Calculated properties

the (01-18) Hf2ScSrN4 surface (R-3m, No. 166) was studied in PBEsol, where its surface energy equals 1.20 J/m2.
Within r²SCAN+rVV10, the (100) surface of AcTe (Fm-3m) is found to have a surface energy of 0.54 J/m2.
the (10-12) AlLa3N surface (P63/mmc, No. 194) was studied in r²SCAN, where its surface energy equals 0.96 J/m2.
the (103) Zn2BPN4 surface (I-4, No. 82) was studied in r²SCAN (remark: may be polar), where its surface energy equals 2.05 J/m2.
Within r²SCAN, the (211) surface of MnSi2 (I4/mmm) is found to have a surface energy of 1.71 J/m2.
the (001) V3Zr2ScN3 surface (P4/nmm, No. 129) was studied in r²SCAN, where its surface energy equals 1.43 J/m2.
the (11-22) Os4Re4HfScHo2 surface (P3m1, No. 156) was studied in r²SCAN, where its surface energy equals 2.64 J/m2.
the (01-12) Cu2Ni3Sc surface (R3m, No. 160) (no spin) was studied in r²SCAN, where its surface energy equals 2.09 J/m2.
Within r²SCAN, the (101) ThSc8La7O24 surface (Pm, No. 6) is found to have a surface energy of 1.25 J/m2.
the (310) WBiCaNaO6 surface (Pna21, No. 33) was studied in r²SCAN, where its surface energy equals 0.50 J/m2.
the (001) Ta2Hf4CsN9 surface (P-1, No. 2) was studied in r²SCAN (remark: may be polar), where its surface energy equals 0.70 J/m2.
Within r²SCAN, the (10-11) CdB2O4 surface (P63, No. 173) is found to have a surface energy of 1.00 J/m2.
the (010) WLaCaLiO6 surface (P21, No. 4) was studied in r²SCAN, where its surface energy equals 0.95 J/m2.
the (211) In3P2O8 surface (I-43d, No. 220) was studied in r²SCAN (remark: may be polar), where its surface energy equals 1.02 J/m2.
Within r²SCAN+rVV10, the (100) BeCdSiTe4 surface (I-4, No. 82) is found to have a surface energy of 0.45 J/m2.
Within r²SCAN, the (010) double perovskite TaLa2LiO6 surface is found to have a surface energy of 1.02 J/m2.
the (010) CoTc3Th2Si4 surface (Ccce, No. 68) (no spin) was studied in r²SCAN, where its surface energy equals 1.58 J/m2.
Within r²SCAN, the (012) CoMnSi2 surface (P21, No. 4) is found to have a surface energy of 2.01 J/m2.
the (001) Pd2Ir3Ta surface (P4mm, No. 99) was studied in r²SCAN, where its surface energy equals 1.62 J/m2.
the (001) SnCdLi2Se4 surface (I-42m, No. 121) was studied in r²SCAN+rVV10 (remark: may be polar), where its surface energy equals 1.02 J/m2.
the (111) Al2NiLi surface (Fm-3m, No. 225) (no spin) was studied in r²SCAN, where its surface energy equals 1.40 J/m2.
the (100) spinel In2MgO4 surface (Fd-3m, No. 227) was studied in r²SCAN (remark: may be polar), where its surface energy equals 1.75 J/m2.
Within r²SCAN+U, the (10-1) Ga2Ni7O10 surface (P21/m, No. 11) is found to have a surface energy of 1.11 J/m2.
Within r²SCAN, the (0001) Ba3As2O8 surface (R-3m, No. 166) is found to have a surface energy of 0.51 J/m2.